optB88-vdW predicts that tetragonal Ag5Cu [P4/mmm, no. 123] has a volume of 16.7 Å³/atom.
AFQMC gives monoclinic LiC2N2Br [C2/m, no. 12] a cohesive energy of 4.511 eV/atom.
HISS gives L12 TaIr3 [Pm-3m, no. 221] (4 GPa) a lowest optical phonon at the zone centre (negative if imaginary) of 138.3 cm⁻¹.
PET-OMat-S (machine-learned potential) gives Ru2Ni [P-3m1] (+2.4% biaxial strain in the (0001) plane) an energy relative to the unstrained cell of 23.84 meV/atom and a mean in-plane stress, positive in tension of 11.52 GPa.
vdW-DF predicts that tetragonal TaIrPtZn [I-4m2, no. 119] has a volume of 15.8 Å³/atom.
LDA gives monoclinic La4Se3SAt4 [Cm, no. 8] a hole mass (harmonic mean over directions) of 0.588 m_e.
HSE predicts that Al3PN2 [P3m1] has a calculated band gap of 0.00 eV.
PET-OMat-S (machine-learned potential) predicts that tetragonal BeLi2SiTe4 [I-4, no. 82] has a bulk modulus of 30 GPa.
r²SCAN gives hexagonal Zr3Ir2AgAl3 [P-62m, no. 189] a calculated band gap of 0.00 eV.
r²SCAN+D3(BJ) predicts that monoclinic GeBiTe2Se [C2, no. 5] (under biaxial strain of +1% in the (001) plane) has an energy relative to the unstrained cell of 1.473 meV/atom and a mean in-plane stress, positive in tension of 0.726 GPa.
r²SCAN+D4 predicts that monoclinic ordered InSe0.75S0.25 [Cm, no. 8] has a hole mass (harmonic mean over directions) of 0.274 m_e.
r²SCAN gives rhombohedral InAlS3 [R3c, no. 161] (remark: without LO-TO splitting) a highest zone-center phonon frequency of 370 cm-1.
LDA predicts that tetragonal Cs2ZnF5 [P4/mmm, no. 123] (under biaxial strain of +1% in the (001) plane) has a lowest optical phonon at the zone centre (negative if imaginary) of 64.33 cm⁻¹.
LDA gives Mo8Pd [I4/mmm] (on the lattice of Nb8Pd) a density of states within about 0.2 eV of the Fermi level of 1.076 states/eV per atom.
LAK gives rhombohedral HfSiC2 [R3m, no. 160] (remark: doubtful) a hole mass (harmonic mean over directions) of 1.129 m_e.
SOGGA gives tetragonal ordered In0.5Ga0.5Sb [P-4m2, no. 115] (under +3.6% shear between [110] and [001]) an energy relative to the unstrained cell of 3.630 meV/atom and a shear stress of 1.069 GPa.
r²SCAN+rVV10 predicts that monoclinic PbFe2I6 [C2/m, no. 12] has a mean distance from the Fe site to its 6 nearest neighbours of 2.856 Å.
HSE gives LaMo2Si2C [P4/mmm] a formation energy of -0.53 eV/atom.
r²SCAN+D4 predicts that rhombohedral Ga5N3As2 [R3m, no. 160] (2.5 GPa) has a volume of 15.0 Å³/atom.
BEEF-vdW predicts that trigonal MnAl2Pd9 [P-3m1, no. 164] (remark: doubtful: the cell and its end members may not have kept one structure) has an energy of mixing from MnPd3 and AlPd3 in the Pm-3m structure of -0.447 meV/atom.
r²SCAN gives B5N3PAs [Imm2] (at 6 GPa) a lattice constant a of 2.844 Å, a lattice constant b of 2.854 Å, a lattice constant c of 20.09 Å, a density of 4.115 g/cm³, a mean distance to the nearest neighbour of 1.716 Å and a shortest distance from B to its first shell of neighbours of 1.648 Å.
HSE06+D3(BJ) predicts that N2S3O2 [C2/c] (at 6 GPa) has a calculated band gap of 1.89 eV.
GFN1-xTB (tight binding) predicts that Al6PAs5 [P-4m2] has a bulk modulus of 68 GPa.
GGA-PBEsol gives KNaSrSn [F-43m] a lowest optical phonon at the zone centre (negative if imaginary) of 86.54 cm⁻¹, a mean lattice thermal conductivity at 300 K of 0.956 W/(m K) and a mean lattice thermal conductivity at 300 K with a single isotope of each element of 0.959 W/(m K).